Crystal; Space group; Method; Volume [Å3/atom]
ordered Hf0.25Zr0.75O2; P-1; r2SCAN+rVV10; 11.6
IrAsSe; P2_13; r2SCAN+rVV10; 17.6